DFT results

Compound & Symmetry & System & Method & Density of electronic states g(E) within roughly 0.2 eV on either side of the Fermi level [states/eV per atom] \\
\hline
TaNb₆Mo₂(100) slab & C2/m & 14.6 Å film & HSEsol & 0.843 \\